Simulation summary

Ru(CH2CHCHCH2)(a) → Ru(CH2CHCHCH)(a) + H(a) on the Ru(10-11) facet by RPBE//rev-vdW-DF2 -> ETS − EIS, with the adsorbed reactant as initial state 0.42 eV
reaction MoCp(CO)2(NO)* → MoCp(CO)(NO)* + CO* on Mo(110) precovered with 1.1 (Cp) per nm², surface cell area 1.75 nm² by rev-vdW-DF2 (remark: this method missed its lab check on clean surfaces' barriers; it may split as it lands; the barrier may be too high, as the path starts above the reactants' lowest state) -> ETS − EIS, with the adsorbed reactant as initial state 0.76 eV
the reaction H2O2* → OOH* + H* on Rh(111) by RPBE//rev-vdW-DF2 (remark: only an estimate, as no saddle converged; further bonds break past the saddle) -> ETS − EIS, with the adsorbed reactant as initial state 0.68 eV, TS energy vs. gas-phase reactant 0.60 eV